| Formula | Symmetry | Functional | ρ [g/cc] |
|---|---|---|---|
| rubidium tetrachlorogallate (RbGaCl₄) | Pnma, #62 | r2SCAN+rVV10 | 2.79 |